First-principles data

B4 ZnO, Ru_Zn defect / G0W0 from r2SCAN + r2SCAN relaxation energies (remark: less sure for a partly filled d or f shell; the host's gap may be too narrow; not converged with the cell's size; not checked against measurements) / ε(2+/+) − E_v 2.25 eV
α-Al2O3 [R-3c], F on O's site next to a vacancy of O, net spin 0 μB at charge -1 and 1 μB at charge -2 / HSE06 (remark: the same atoms are lower as another defect) / ε(−/2−) − E_v 7.92 eV / E_c − ε(−/2−) 0.19 eV
HfZrO4 [Pc, No. 7], C_O defect, 2Hf+2Zr-coordinated O site (mean 2.19 Å), net spin polarization 0 μB in the +4 charge state and 1 μB in the +3 charge state, +4 state taken in its metastable configuration / HSE06 (remark: it has rearranged away from the named sites) / ε(4+/3+) − E_v 2.48 eV / E_c − ε(4+/3+) 3.14 eV
cubic GaAs, (Te_As–Ga_As) defect complex, ground-state configuration in each charge state / DD-r2SCAN / ε(0/−) − E_v 0.53 eV / ∂(ε(0/-1) − E_VBM)/∂P 4 meV/GPa / pressure coefficient of E_C − ε(0/-1) 110 meV/GPa